Simulation summary

DFT (r2SCAN) run on orthorhombic SrPdIn4 in Cmcm finished: elastic constant C44 = 26.7 GPa, elastic constant C55 = 41.4 GPa, elastic constant C66 = 25.1 GPa
DFT (r2SCAN) run on tetragonal Ba2CaIn3Sn4 in P-4m2 finished: partial DOS of Ba 5d states at EF per eV and Ba atom = 0.47, partial DOS of Ca 3d states at EF per eV and Ca atom = 0.42, partial DOS of In 5s states at EF per eV and In atom = 0.19, partial DOS of In 5p states at EF per eV and In atom = 0.34, partial DOS of Sn 5s states at EF per eV and Sn atom = 0.10, partial DOS of Sn 5p states at EF per eV and Sn atom = 0.33
DFT (r2SCAN) run on Pd8AuSe2 in Cm finished: N(EF) = 0.61 per eV per atom
DFT (r2SCAN) run on orthorhombic La2Pd3Ge5 in Ibam finished: CIELAB lightness = 77, a* value = 1, CIELAB b* = 2, chroma C* = 2
r²SCAN+rVV10 run on triclinic C12H8N2O9P2VZn2 in P-1 finished: calculated Eg^dir = 1.36 eV
r²SCAN+rVV10 run on C13H5ClO9Ru3 in P-1 finished: mean atomic volume = 13.6 Å^3/atom
DFT (r2SCAN) run on trigonal CaAlNpO6 in P-31c finished: energy separation between the two highest valence bands = 0.03 eV
DFT (r2SCAN) run on MnZn6Ga in Amm2 finished: electron occupation of the 3d subshell per manganese atom = 5.8, Mn 3d-band center vs. EF (occupied states) = -3.03 eV, electron occupation of the 3d subshell per zinc atom = 10, Zn 3d-band center vs. EF (occupied states) = -7.89 eV, electron occupation of the 4s subshell per gallium atom = 1.6, Ga 4s-band center vs. EF (occupied states) = -6.89 eV